{"compound": "S at the Σ17 (530)[001] symmetric tilt grain boundary in bcc Mo", "system": "interstitial, 3.46 solute atoms per nm²", "method": "r2SCAN", "remark": "the solute changed the boundary's structure", "shortest S-Mo distance [Å]": 2.34, "Bader charge of the S solute [e]": -1.24, "expansion normal to the boundary, relative to the clean one [Å]": 0.31}